Computed values

Pt2S2SeTe [Pm]
functional: r²SCAN+rVV10
density of states within about 0.4 eV of the Fermi level: 0.219 states/eV per atom